First-principles data

unsupported (101) nanosheet comprising 8 cationic layers of orthorhombic Pca21-Hf0.5Zr0.5O2, c as the polar axis, Hf and Zr alternating plane by plane, 37 Å² slab cell carrying 1 added F⁻ on its positive face and the same number of added H⁺ on its negative face by PBEsol on r²SCAN+rVV10 geometries (remark: not checked against measurements; the bare film is only metastable) => HF adsorption energy per pair of charges placed on the faces, relative to the clean slab (negative if exothermic) -3.373 eV
unsupported (101) nanosheet comprising 8 cationic layers of orthorhombic Pca21-ZrO2, polar axis c, positive face has 1 O swapped out for N and negative face gains an equal number of H⁺ per 37 Å² cell by LDA on r²SCAN+rVV10 geometries (remark: not checked against measurements; the bare film is only metastable) => E(modified film + released H2O) − E(bare film + consumed NH3), per pair of charges added to the faces -0.186 eV